Simulation summary

indium(II) selenide (InSe) [Pnnm], (100) facet, Se termination above In and Se, from the bulk band edges; r2SCAN+rVV10; ionization energy: 6.5 eV
Sr2NiIr [R3m]; r2SCAN+rVV10; E_exf: 42.2 meV/Å^2; E_exf per atom: 158 meV atom⁻¹; Fermi-level DOS of the isolated layer: 0.54 per eV per atom; monolayer WF: 2.81 eV; single-layer total magnetization: 0.44 μB per formula unit
Ba2ZnF6 [I4/mmm], hydrogen interstitial; DD-RSH-CAM; E(1+/1-) - E_VBM: 7.37 eV; E_CBM - E(1+/1-): 3.73 eV
ZrCuGa2(001) surface [P4/mmm], ZrCu termination above 2 Ga; DFT (r2SCAN); work function Φ: 3.7 eV
calcium thiosilicate (Ca2SiS4) [Pnma], antisite silicon on the sulfur sublattice, on the 8d position, fractional coordinates 0.17, 0.54, 0.27; r2SCAN with HSE06 band edges (remark: further charges may be stable); unpaired-spin count for q = +4: 0.00; unpaired-spin count for q = +2: 0.00; unpaired-spin count for q = +1: 1; unpaired-spin count for q = 0: 2; unpaired-spin count for q = -1: 1; unpaired-spin count for q = -2: 0.00
Cs3Al2Sb3 [P21/m], substitutional tellurium impurity at the antimony site, 2e (0.68, 0.25, 0.27); r2SCAN+rVV10 with HSE06 band edges (remark: further charges may be stable); E(1+/0) - E_VBM: 1.21 eV; E_CBM - E(1+/0): 0.05 eV
Cu3Ga2(SeO3)6(001) surface [P21/c], O (out of SeO) termination above half a plane of O, Se (out of SeO) and 2 O, from the bulk band edges; DFT (r2SCAN); ionization energy: 7.5 eV
SrFe2OSe2 [Pmmn]; DFT (r2SCAN); theoretical minimum direct band gap: 0.67 eV
double perovskite barium indium tantalate, neutral vacancy on the barium sublattice, barium chemical potential at its upper limit; DFT (r2SCAN); defect formation enthalpy ΔHf: 9.8 eV
Ba3P2S8 [P-3m1], (10-10) surface, ending in half a plane of Ba over 2 S, from the bulk band edges; hybrid DFT (HSE06); ionization energy: 5.6 eV
scandium sesquiselenide (Sc2Se3) [Fddd], (103) facet, Sc2Se3 termination above Sc2Se3; DFT (r2SCAN); mean in-plane tensile surface stress: 0.9 N/m
Ti(SeO3)2 [P21/c], substitutional chlorine impurity at the oxygen site, 4e site, x = 0.1, y = 0.05, z = 0.75, in the growth limit that most favours the defect; r2SCAN with HSE06 band edges (remark: further charges may be stable); formation energy (charge +1, Fermi level at VBM): -1.03 eV
dipotassium tetrabromopalladate (K2PdBr4) [P4/mmm], (111) facet, Br termination above K2PdBr2, from the bulk band edges; hybrid DFT (HSE06); EA: 4.4 eV
rutile SnO2 [P42/mnm], Al on Sn's site; hybrid DFT (HSE06); FWHM at 300 K of the luminescence from electron capture by a centre of charge 0: 0.72 eV
In4AsP3 [Amm2], vacancy on the arsenic sublattice; r2SCAN+rVV10 with HSE06 band edges (remark: further charges may be stable); E(1+/1-) - E_VBM: 0.77 eV; E_CBM - E(1+/1-): 0.33 eV
CsTa(PO4)2(101) surface [C2/m], O termination above O and 2 O, from the bulk band edges; DFT (r2SCAN); ionization energy: 8.0 eV